DFT results

Calculations on MnCoPtPd [Pmm2] (-1.5% uniaxial strain along [100], other dimensions held) with PBE yield a net spin moment of 0.00 μ_B/atom. Calculations on Mn2FeNi3 [Pmmm] with PBEsol yield a net spin moment of 1.90 μ_B/atom. Calculations on YFe2BGe [Cmcm] with PBE yield a net spin moment of 0.43 μ_B/atom. Calculations on La2FeBiO6 [R-3] with r²SCAN (remark: not the ground state) yield a net spin moment of 0.50 μ_B/atom. With PBE, we obtain for ScFe3Pt3P4 [Amm2] (spins alternating (001) planes) a net spin moment of 0.00 μ_B/atom. Calculations on CoPt [Pm-3m] with LAK yield a net spin moment of 1.24 μ_B/atom. Experiment gives CoPt (CuAu type, P4/mmm) a saturation moment per atom of 1 μB (0 K, ordered state). Calculations on CoBi2VO6 [C2/c] with PBE+U yield a net spin moment of 0.40 μ_B/atom. With PBE, we obtain for VTaO4 [Cmc21] (on the lattice of ScTaO4) a net spin moment of 0.33 μ_B/atom. With LDA, we obtain for V4Co7Ge6 [Im-3m] (on the lattice of Ti4Co7Ge6) a net spin moment of 0.29 μ_B/atom. With rSCAN, we obtain for DyBi2O4F [P4/mmm] a net spin moment of 0.63 μ_B/atom. Calculations on Sr2MnSi2O7 [P-421m] with PBE+U yield a net spin moment of 0.00 μ_B/atom. Calculations on Mg4Ir10CoNiB4 [P4/m] (-3.6% biaxial strain in the (001) plane) with PBEsol yield a net spin moment of 0.09 μ_B/atom.